Relaxed structures from a DFT study of Ge on Ga's site at the As core of the 30° Shockley partial in GaAs (F-43m)

They can include metastable forms and reference structures, such as a clean host or a free molecule. Learned potentials proposed many of the starting structures, and made any amorphous part.

The defect in the dipole's cell (As288Ga287Ge, charge +1), relaxed in r2SCAN:
576
Lattice="21.4436 -19.6645 0.9696 20.3312 19.6645 -0.8532 0 0 16.0337" pbc="T T T"
As 12.493 9.404 -0.361
Ga 28.723 10.216 -0.284
As 17.199 6.133 -0.184
As 24.152 6.119 -0.152
Ga 19.521 6.94 -0.152
Ga 26.458 6.931 -0.205
As 19.49 9.394 -0.163
As 26.426 9.384 -0.208
Ga 14.831 10.214 -0.233
Ga 21.807 10.203 -0.157
As 14.855 12.674 -0.206
Ga 17.269 3.683 -0.119
Ga 24.221 3.666 -0.099
As 21.804 12.66 -0.121
Ga 17.187 13.486 -0.131
Ga 24.114 13.469 -0.148
As 24.131 15.93 -0.073
Ga 15.212 0.415 0.045
Ga 22.028 0.397 0.043
As 17.25 15.942 -0.045
Ga 19.578 16.777 -0.017
As 12.956 -0.459 0.134
Ga 26.862 -2.86 0.235
Ga 12.992 -2.923 0.284
As 31.644 -3.587 0.394
Ga 10.728 -6.307 0.47
Ga 31.624 -6.067 0.495
As 10.756 -3.89 0.48
As 8.392 -7.012 0.601
Ga 6.099 -2.936 0.717
Ga 34 -2.807 0.861
As 6.139 -0.432 0.883
Ga 3.882 0.464 0.954
As 41.222 -0.424 1.103
Ga 38.931 0.413 1.162
As 4.206 2.895 1.203
As 34.164 -0.366 1.28
Ga 6.562 3.68 1.288
As 6.638 6.138 1.361
Ga 34.487 3.747 1.506
As 34.524 6.189 1.536
Ga 8.983 6.931 1.56
Ga 11.33 10.255 1.617
As 11.438 2.81 1.696
As 32.189 2.993 1.675
As 13.693 6.133 1.722
Ga 29.908 6.991 1.673
As 29.891 9.433 1.696
As 9.579 -0.619 1.794
Ga 13.759 3.68 1.8
Ga 27.681 3.674 1.85
As 27.622 6.131 1.79
Ga 16.024 6.948 1.805
As 16.003 9.403 1.785
As 22.961 9.386 1.843
Ga 18.329 10.213 1.838
Ga 25.271 10.195 1.805
As 25.26 12.649 1.838
As 18.436 2.857 1.909
As 25.383 2.852 1.909
Ga 20.75 3.669 1.919
As 20.682 6.121 1.861
Ga 22.995 6.932 1.853
As 18.34 12.669 1.875
Ga 20.659 13.485 1.894
As 23.22 -0.422 2.046
As 30.044 -0.41 1.954
Ga 25.521 0.4 2.008
As 20.709 15.943 1.978
Ga 23.022 16.772 1.964
As 16.272 -0.415 2.106
Ga 11.773 0.399 2.078
Ga 18.575 0.408 2.064
As 18.727 -16.788 2.209
Ga 21.035 -15.953 2.177
As 21.043 -3.686 2.188
Ga 16.411 -2.868 2.213
Ga 23.357 -2.873 2.19
As 21.102 -13.5 2.251
Ga 16.495 -12.669 2.312
Ga 23.418 -12.678 2.262
As 16.5 -10.219 2.335
As 23.447 -10.225 2.288
Ga 18.808 -9.404 2.29
Ga 25.772 -9.414 2.331
As 18.788 -6.952 2.273
As 25.768 -6.959 2.304
Ga 21.1 -6.138 2.256
As 14.116 -3.704 2.306
As 28.053 -3.681 2.283
Ga 30.374 -2.822 2.32
Ga 14.156 -6.16 2.351
Ga 28.093 -6.136 2.377
Ga 9.553 -3.02 2.418
Ga 32.17 0.653 2.378
As 30.449 -10.259 2.482
Ga 11.875 -9.442 2.466
As 11.86 -6.996 2.495
As 32.794 -6.935 2.535
Ga 7.23 -6.209 2.618
As 7.248 -3.757 2.678
Ga 35.136 -6.15 2.757
As 35.191 -3.693 2.843
Ga 7.51 0.434 2.784
Ga 37.546 -2.89 2.938
As 2.847 -0.425 2.973
Ga 0.553 0.422 3.033
As 37.791 -0.436 3.148
Ga 35.507 0.367 3.245
As 7.8 2.841 3.268
As 35.615 2.856 3.46
Ga 10.18 3.6 3.617
As 10.167 6.079 3.596
Ga 33.377 6.989 3.561
As 12.497 9.409 3.649
Ga 31.083 3.845 3.69
As 31.049 6.26 3.681
Ga 12.499 6.937 3.7
Ga 28.735 10.22 3.72
As 14.932 2.856 3.847
As 28.842 2.858 3.841
As 17.193 6.126 3.826
Ga 26.466 6.943 3.8
As 19.491 9.393 3.844
As 26.431 9.396 3.798
Ga 14.83 10.223 3.777
As 14.848 12.684 3.806
As 21.919 2.851 3.932
Ga 17.261 3.673 3.894
Ga 24.222 3.667 3.908
As 24.16 6.122 3.854
Ga 19.516 6.938 3.858
Ga 21.808 10.207 3.851
As 21.816 12.665 3.886
Ga 17.18 13.489 3.882
Ga 24.127 13.482 3.86
As 24.178 15.944 3.934
Ga 22.062 0.4 4.039
Ga 28.914 0.377 3.979
As 17.235 15.945 3.975
Ga 19.561 16.776 3.997
As 19.765 -0.418 4.059
As 26.628 -0.425 4.056
Ga 15.062 0.412 4.084
As 22.18 -16.781 4.173
Ga 17.575 -15.962 4.232
Ga 24.501 -15.945 4.192
As 17.577 -3.689 4.215
As 24.531 -3.694 4.218
Ga 19.88 -2.869 4.182
As 12.735 -0.436 4.197
As 17.636 -13.504 4.299
As 24.58 -13.494 4.267
Ga 19.944 -12.681 4.264
Ga 26.913 -12.687 4.33
As 19.963 -10.225 4.291
As 26.951 -10.227 4.347
Ga 22.278 -9.408 4.289
As 15.326 -6.963 4.34
As 22.264 -6.955 4.269
Ga 17.63 -6.141 4.278
Ga 24.586 -6.146 4.293
Ga 12.943 -2.886 4.299
Ga 26.85 -2.868 4.252
As 13.048 -10.239 4.438
Ga 15.347 -9.412 4.351
As 29.299 -6.934 4.407
As 31.661 -3.584 4.399
Ga 29.285 -9.406 4.459
Ga 10.67 -6.146 4.489
Ga 31.63 -6.066 4.5
As 10.639 -3.663 4.506
As 8.382 -6.993 4.607
Ga 6.162 -2.907 4.731
As 6.409 -0.44 4.83
Ga 34.041 -2.845 4.854
Ga 4.085 0.425 4.944
Ga 32.257 0.648 4.861
As 41.161 -0.424 5.128
Ga 38.869 0.416 5.202
As 4.246 2.878 5.203
As 34.381 -0.432 5.276
Ga 6.589 3.687 5.269
As 6.647 6.144 5.365
Ga 34.509 3.753 5.485
As 34.533 6.194 5.544
As 32.228 2.973 5.638
Ga 8.987 6.937 5.559
Ga 11.331 10.26 5.625
As 11.389 2.79 5.716
As 13.681 6.118 5.734
Ga 29.902 7.003 5.71
As 29.888 9.442 5.716
Ga 13.73 3.657 5.815
Ga 27.671 3.679 5.828
As 27.617 6.136 5.799
Ga 16.015 6.939 5.814
As 16 9.397 5.79
Ga 18.328 10.208 5.845
Ga 25.269 10.192 5.814
As 30.244 -0.353 5.948
As 18.442 2.857 5.915
As 25.376 2.852 5.919
Ga 20.754 3.67 5.926
As 20.684 6.122 5.868
Ga 22.996 6.931 5.857
As 22.961 9.385 5.851
As 25.256 12.644 5.851
As 18.344 12.664 5.879
Ga 20.662 13.485 5.898
Ga 18.598 0.409 6.038
Ga 25.483 0.399 6.046
As 20.717 15.942 5.976
Ga 23.029 16.78 5.955
As 16.305 -0.42 6.056
As 23.193 -0.425 6.072
As 18.714 -16.786 6.221
Ga 21.026 -15.952 6.189
As 21.039 -3.687 6.202
Ga 16.413 -2.872 6.208
Ga 23.352 -2.875 6.202
As 21.098 -13.498 6.26
Ga 16.501 -12.665 6.318
Ga 23.416 -12.672 6.271
As 16.502 -10.216 6.348
As 23.448 -10.219 6.296
Ga 18.809 -9.403 6.301
Ga 25.776 -9.407 6.34
As 18.786 -6.951 6.286
As 25.776 -6.95 6.312
Ga 14.161 -6.163 6.346
Ga 21.098 -6.139 6.268
As 14.12 -3.709 6.284
As 28.076 -3.661 6.287
Ga 30.402 -2.785 6.318
Ga 11.628 0.389 6.268
Ga 11.875 -9.446 6.442
As 11.864 -7.003 6.438
Ga 28.105 -6.121 6.383
As 30.452 -10.255 6.489
As 32.792 -6.931 6.546
Ga 7.225 -6.217 6.637
Ga 9.522 -3.009 6.629
As 7.225 -3.774 6.721
Ga 35.132 -6.145 6.777
As 35.177 -3.687 6.879
As 2.874 -0.417 6.919
Ga 37.527 -2.877 6.959
Ga 0.582 0.424 6.994
Ga 7.355 0.439 6.963
As 37.712 -0.417 7.202
As 9.52 -0.614 7.254
Ga 35.413 0.444 7.334
As 7.76 2.858 7.288
As 35.599 2.902 7.481
Ga 10.151 3.614 7.63
As 10.157 6.089 7.604
Ga 33.37 6.993 7.568
Ga 31.085 3.726 7.675
As 31.069 6.179 7.677
Ga 12.493 6.941 7.707
As 12.497 9.411 7.656
Ga 28.721 10.221 7.732
As 14.953 2.856 7.85
As 28.814 2.882 7.839
As 17.2 6.135 7.833
Ga 26.458 6.932 7.812
As 26.426 9.385 7.808
Ga 14.833 10.218 7.783
As 14.857 12.678 7.811
Ga 29.001 0.438 7.912
As 21.916 2.849 7.944
Ga 17.268 3.685 7.897
Ga 24.221 3.667 7.918
As 24.152 6.119 7.864
Ga 19.521 6.942 7.865
As 19.491 9.395 7.853
Ga 21.807 10.205 7.859
As 21.805 12.661 7.896
Ga 17.189 13.489 7.885
Ga 24.113 13.474 7.868
As 24.136 15.931 7.944
As 26.7 -0.413 8.032
As 17.252 15.944 7.972
Ga 19.581 16.778 7.999
As 19.725 -0.416 8.078
Ga 15.221 0.418 8.065
Ga 22.028 0.397 8.06
As 22.19 -16.781 8.172
Ga 17.576 -15.957 8.247
Ga 24.513 -15.948 8.181
As 17.561 -3.685 8.226
As 24.542 -3.687 8.224
Ga 19.867 -2.867 8.193
As 12.975 -0.454 8.151
As 17.636 -13.5 8.31
As 24.585 -13.495 8.267
Ga 19.945 -12.679 8.274
Ga 26.917 -12.688 8.332
As 19.967 -10.224 8.3
Ga 22.282 -9.406 8.298
As 22.271 -6.953 8.277
Ga 17.619 -6.139 8.289
Ga 24.593 -6.141 8.3
Ga 12.989 -2.916 8.303
Ga 26.862 -2.86 8.252
As 13.027 -10.22 8.447
As 26.951 -10.227 8.356
Ga 15.335 -9.411 8.36
As 15.311 -6.958 8.352
As 29.295 -6.935 8.417
As 31.644 -3.585 8.411
Ga 29.284 -9.406 8.465
Ga 10.729 -6.308 8.488
Ga 31.625 -6.065 8.511
As 10.759 -3.897 8.494
As 8.391 -7.006 8.616
Ga 6.096 -2.903 8.742
Ga 34.001 -2.806 8.877
As 6.141 -0.427 8.899
Ga 3.904 0.452 8.986
As 41.229 -0.423 9.119
Ga 38.936 0.413 9.179
As 4.216 2.892 9.219
As 34.164 -0.365 9.295
Ga 6.573 3.698 9.274
As 6.637 6.15 9.383
Ga 34.487 3.747 9.522
As 34.525 6.189 9.553
Ga 8.982 6.939 9.569
Ga 11.331 10.259 9.633
As 11.433 2.816 9.695
As 32.19 2.994 9.691
As 13.694 6.136 9.736
Ga 29.908 6.991 9.689
As 29.891 9.433 9.711
As 9.599 -0.622 9.778
Ga 13.751 3.682 9.811
As 27.622 6.131 9.807
Ga 16.024 6.95 9.821
As 16.004 9.405 9.801
Ga 25.271 10.197 9.821
As 18.437 2.857 9.925
As 25.383 2.852 9.926
Ga 20.75 3.67 9.935
Ga 27.681 3.674 9.866
As 20.682 6.122 9.878
Ga 22.995 6.933 9.869
As 22.962 9.387 9.859
Ga 18.33 10.214 9.855
As 18.341 12.67 9.892
As 25.262 12.651 9.853
Ga 20.66 13.486 9.91
As 30.044 -0.41 9.971
Ga 25.521 0.399 10.024
As 20.709 15.943 9.996
Ga 23.022 16.773 9.974
As 16.281 -0.415 10.124
As 23.22 -0.422 10.063
Ga 11.778 0.406 10.082
Ga 18.581 0.409 10.083
As 18.727 -16.788 10.225
Ga 21.035 -15.954 10.19
As 21.044 -3.686 10.205
Ga 16.412 -2.868 10.231
Ga 23.357 -2.873 10.207
As 21.103 -13.5 10.267
Ga 16.495 -12.669 10.328
Ga 23.42 -12.679 10.275
As 23.447 -10.225 10.304
Ga 18.808 -9.404 10.306
Ga 25.773 -9.414 10.349
As 18.788 -6.952 10.289
As 25.768 -6.959 10.322
Ga 21.101 -6.138 10.272
As 14.117 -3.703 10.322
As 28.053 -3.68 10.3
Ga 30.374 -2.822 10.337
As 16.5 -10.219 10.351
Ga 14.156 -6.159 10.369
Ga 28.093 -6.135 10.394
Ga 9.559 -3.011 10.425
Ga 32.171 0.653 10.393
As 30.45 -10.253 10.499
Ga 11.875 -9.443 10.485
As 11.861 -6.998 10.514
As 32.795 -6.932 10.552
Ga 7.232 -6.205 10.636
As 7.253 -3.753 10.69
Ga 35.137 -6.148 10.774
Ga 7.532 0.437 10.755
As 35.191 -3.691 10.86
Ga 37.546 -2.889 10.954
As 2.841 -0.425 10.995
Ga 0.549 0.423 11.057
As 37.791 -0.436 11.163
Ga 35.507 0.367 11.261
As 7.802 2.842 11.267
As 35.615 2.856 11.477
Ga 10.176 3.606 11.614
As 10.167 6.083 11.607
Ga 33.377 6.988 11.578
Ga 31.084 3.844 11.706
As 31.049 6.26 11.697
Ga 12.5 6.939 11.713
As 12.497 9.41 11.665
Ga 28.737 10.215 11.736
As 17.194 6.127 11.842
Ga 26.466 6.942 11.817
As 26.432 9.395 11.815
Ga 14.83 10.224 11.793
As 14.848 12.685 11.823
As 14.933 2.857 11.858
As 21.919 2.851 11.949
As 28.842 2.858 11.858
Ga 17.262 3.674 11.909
Ga 24.223 3.667 11.925
As 24.16 6.121 11.871
Ga 19.517 6.939 11.875
As 19.492 9.394 11.861
Ga 21.809 10.207 11.868
As 21.816 12.666 11.902
Ga 17.18 13.489 11.899
Ga 24.129 13.48 11.874
As 24.175 15.946 11.95
Ga 28.914 0.377 11.996
As 17.233 15.945 11.992
Ga 19.559 16.776 12.012
As 19.767 -0.418 12.078
As 26.628 -0.425 12.073
Ga 15.069 0.414 12.098
Ga 22.064 0.401 12.057
As 22.177 -16.78 12.189
Ga 17.574 -15.962 12.247
Ga 24.497 -15.943 12.19
As 17.579 -3.69 12.232
As 24.532 -3.694 12.235
Ga 19.881 -2.869 12.2
As 12.74 -0.436 12.201
As 17.636 -13.504 12.315
As 24.579 -13.492 12.284
Ga 19.944 -12.681 12.279
Ga 26.912 -12.686 12.347
As 19.963 -10.225 12.308
Ga 22.278 -9.408 12.304
As 22.265 -6.955 12.286
Ga 17.632 -6.142 12.295
Ga 24.586 -6.146 12.31
Ga 12.947 -2.886 12.316
Ga 26.85 -2.868 12.269
As 26.951 -10.226 12.368
Ga 15.348 -9.413 12.368
As 15.328 -6.964 12.357
As 29.299 -6.934 12.425
As 31.66 -3.584 12.416
As 13.048 -10.24 12.456
Ga 29.284 -9.406 12.476
Ga 10.672 -6.147 12.506
Ga 31.63 -6.066 12.517
As 10.64 -3.659 12.516
As 8.386 -6.998 12.621
Ga 6.167 -2.93 12.75
As 6.407 -0.431 12.841
Ga 34.04 -2.845 12.871
Ga 32.256 0.648 12.877
Ga 4.059 0.436 12.971
As 41.151 -0.423 13.146
Ga 38.861 0.417 13.22
As 4.229 2.884 13.216
Ga 6.57 3.676 13.245
As 34.381 -0.432 13.292
As 6.647 6.132 13.385
Ga 34.509 3.752 13.502
As 34.533 6.193 13.561
Ga 8.987 6.931 13.571
Ga 11.329 10.256 13.641
As 11.393 2.804 13.72
As 32.228 2.973 13.655
As 13.681 6.119 13.749
Ga 29.903 7.001 13.727
As 29.889 9.439 13.732
Ga 13.742 3.66 13.829
Ga 27.672 3.679 13.845
As 27.617 6.135 13.815
Ga 16.017 6.94 13.83
As 16 9.396 13.807
Ga 25.269 10.188 13.831
As 18.442 2.857 13.931
As 25.376 2.852 13.935
Ga 20.754 3.669 13.943
As 20.684 6.121 13.885
Ga 22.997 6.93 13.874
As 22.96 9.383 13.867
Ga 18.328 10.208 13.862
As 25.254 12.641 13.867
As 18.343 12.664 13.896
Ga 20.661 13.483 13.914
As 30.244 -0.353 13.965
As 20.712 15.941 13.993
Ga 23.025 16.774 13.971
As 16.303 -0.421 14.073
As 23.194 -0.425 14.09
Ga 18.598 0.408 14.056
Ga 25.484 0.399 14.063
As 18.712 -16.785 14.238
Ga 21.024 -15.95 14.203
As 21.04 -3.687 14.22
Ga 16.416 -2.873 14.225
Ga 23.352 -2.875 14.219
As 21.096 -13.497 14.277
Ga 16.501 -12.666 14.335
Ga 23.413 -12.67 14.285
As 23.447 -10.218 14.313
Ga 18.809 -9.404 14.318
As 18.787 -6.952 14.303
As 25.776 -6.949 14.33
Ga 21.099 -6.139 14.285
As 14.122 -3.711 14.3
As 28.076 -3.661 14.305
Ga 30.402 -2.785 14.335
Ga 11.659 0.418 14.263
As 16.502 -10.216 14.364
Ga 25.775 -9.406 14.358
Ga 14.163 -6.165 14.362
Ga 28.105 -6.122 14.4
As 30.451 -10.26 14.507
Ga 11.875 -9.447 14.459
As 11.865 -7.003 14.455
As 32.79 -6.934 14.563
Ga 9.517 -3.03 14.638
Ga 7.227 -6.24 14.652
As 7.226 -3.791 14.736
Ga 35.13 -6.147 14.794
As 35.175 -3.689 14.896
As 2.858 -0.42 14.935
Ga 37.525 -2.877 14.976
Ga 0.566 0.426 15.012
Ge 7.36 0.418 14.989
As 37.707 -0.418 15.22
As 9.531 -0.616 15.304
As 7.75 2.856 15.291
Ga 35.41 0.444 15.352
As 35.598 2.902 15.498
As 10.147 6.076 15.622
Ga 33.37 6.992 15.585
Ga 10.189 3.598 15.662
Ga 31.086 3.725 15.692
As 31.069 6.178 15.695
Ga 12.493 6.931 15.725
Ga 29.001 0.438 15.929
As 14.952 2.854 15.867
As 28.814 2.882 15.856
As 26.701 -0.412 16.049
As 21.915 2.849 15.961
As 19.725 -0.417 16.096
As 22.185 -16.78 16.189
Ga 24.506 -15.939 16.198
As 17.562 -3.686 16.243
As 24.542 -3.686 16.241
Ga 19.868 -2.868 16.209
Ga 17.575 -15.957 16.264
As 17.635 -13.5 16.327
As 24.581 -13.491 16.283
Ga 19.944 -12.679 16.292
Ga 26.915 -12.693 16.349
As 19.966 -10.224 16.317
Ga 22.281 -9.406 16.315
As 22.271 -6.953 16.294
Ga 17.619 -6.14 16.305
Ga 24.592 -6.14 16.317
As 26.951 -10.232 16.373
Ga 15.336 -9.412 16.377
As 15.312 -6.96 16.369
As 29.295 -6.938 16.434
As 13.027 -10.221 16.464
Ga 29.283 -9.41 16.483
